DFT results

formula & case & functional & remark & principal ²⁷Al hyperfine value (smallest in size) [MHz] & principal ²⁷Al hyperfine value (middle in size) [MHz] & principal ²⁷Al hyperfine value (largest in size) [MHz] \\
\hline
wurtzite aluminum nitride & Sc-for-Al substitution next to a B-for-Al substitution (Sc_Al–B_Al), charge +1, spin 1/2, about Cs symmetry, nucleus: Al with 4 N at 1.87 to 1.93 Å, 1.93 Å from the atom with the most spin & HSE & the isotropic part lacks core polarization & -21.2 & -24.3 & -25.0 \\